According to LAK on r²SCAN geometries, an In atom (bonded to 5 O; 3.77 Å from the defect) at an O vacancy holding two H (charge +2; as one H on metal and a hydroxyl; the missing O was bonded to 2 In and 2 Ga; nearest metals Ga at 2.0 Å, In at 2.2 Å, Ga at 2.2 Å, In at 2.7 Å and Ga at 3.4 Å) in amorphous InGaO_x (In/Ga = 3/1) (remark: such values missed their lab check, which had only other elements; a learned potential made the glass; the sign means little, as η is near 1) has a ¹¹⁵In quadrupolar coupling constant C_Q of 213 MHz.